DFT results

α-cristobalite SiO$_2$(101) surface with 4.9 single silanol groups per nm², surface O atom (bonded to H and Si, and to Hf of the adsorbate; 0.1 Å above the adsorbate-free surface's top heavy atom) beside the adsorbed product of the step O-Hf(C5H5)(NMe2)2* + H → O-Hf(C5H5)(NMe2)* + HNMe2 (earlier: HfCp(NMe2)3 binds at O-H and loses NMe2 as HNMe2), surface coverage 0.61 nm⁻² by r2SCAN ΔSCF on r2SCAN+rVV10 geometries (remark: its lab check passed, but had no case like this; the product may have lower forms) => initial-state contribution to the substrate-referenced oxygen 1s binding-energy shift 1.27 eV
amorphous Al$_2$O$_3$ surface with OH at an areal density of 7.2 nm⁻², O atom (in a molecule with no bond to the surface; bonded to H and O; accepting an H bond from O, donating an H bond to O; one of 2 alike) of intact adsorbed H2O2, surface coverage 0.90 nm⁻² by r2SCAN ΔSCF on r2SCAN+rVV10 geometries (remark: one small patch, and a learned potential made the glass; the surface is metastable, as it has a lower form) => initial-state contribution to the substrate-referenced oxygen 1s binding-energy shift 2.06 eV